Computed values

HSE06 run on a Si vacancy near the interface of SiO2 on Si0.75Ge0.25(110) strained to Si, 2.9 Å into the Si0.75Ge0.25 from interface 1 (remark: one site in one model; one charge is only metastable; includes a wider rearrangement of the stack; its rebonding leaves an atom further out short of a bond; this method missed its lab check) finished: transition level above valence band of Si0.75Ge0.25 (+1/0) = -0.21 eV